Simulation summary

According to DFT-HSE06, ordered Sc0.4In0.4Al0.2N (R-3m, No. 166) (R-3m configuration, 25% heteroatomic pairs) (remark: doubtful: it includes the strain energy of another functional's geometry) has a relative energy vs. the R-3m ordering with 0% heteroatomic pairs of 9.208 meV per atom.